DFT results

Within the study of adsorption in HSE06+D4 (starting from r2SCAN+rVV10's structures), the Ag2SnSe2S(100) surface (Cmc2_1) is found to have an energy of adsorption of hydrogen from D4-corrected HSE06 of 0.99 eV. Within the study of adsorption in HSE06+D4 (starting from r2SCAN's structures), the (110) surface of TiVN2 (P4/mmm) is found to have an energy of adsorption of hydrogen from D4-corrected HSE06 of 0.37 eV, an E_ads of OH (HSE06+D4) of -0.71 eV and a HSE06-D4 adsorption energy of H relative to that of OH of 1.08 eV. the Sc6CN2(20-1) surface (C2/m) was studied in the study of adsorption in HSE06+D4 (starting from r2SCAN's structures), where its energy of adsorption of hydrogen from D4-corrected HSE06 equals -1.52 eV, its energy of adsorption of nitrogen from D4-corrected HSE06 equals -2.53 eV and its HSE06+D4 adsorption energy difference (H minus N) equals 1.01 eV. Within the study of adsorption in HSE06+D4 (starting from r2SCAN's structures), the (110) surface of chalcopyrite MgSiAs2 (I-42d) is found to have an energy of adsorption of hydrogen from D4-corrected HSE06 of 0.03 eV. Within the study of adsorption in HSE06+D4 (starting from r2SCAN's structures), the ordered Hf0.5Zr4.5In(100) surface (Amm2) is found to have an energy of adsorption of hydrogen from D4-corrected HSE06 of -1.47 eV, an E_ads of OH (HSE06+D4) of -2.705 eV and a HSE06-D4 adsorption energy of H relative to that of OH of 1.24 eV. the Li3Ag3Sn(0001) surface (R3m) was studied in the study of adsorption in HSE06+D4 (starting from r2SCAN+rVV10's structures), where its energy of adsorption of hydrogen from D4-corrected HSE06 equals 0.03 eV. Within the study of adsorption in HSE06+D4 (starting from r2SCAN's structures), the (100) surface of ZnAl2O4 spinel (Fd-3m) is found to have an energy of adsorption of hydrogen from D4-corrected HSE06 of -0.45 eV. the Mo5C2(100) surface (C2/c) was studied in the study of adsorption in HSE06+D4 (starting from r2SCAN's structures), where its energy of adsorption of hydrogen from D4-corrected HSE06 equals -0.72 eV, its energy of adsorption of chlorine from D4-corrected HSE06 equals -2.18 eV and its HSE06+D4 adsorption energy difference (H minus Cl) equals 1.47 eV.